According to DFT (r2SCAN), FeSi22O44(PO4) in P1, triclinic has a lowest optical phonon frequency at Γ of 50 cm⁻¹.

According to DFT (r2SCAN), Gd2O2(SO4) in C2/c has a lowest optical phonon frequency at Γ of 80 cm⁻¹.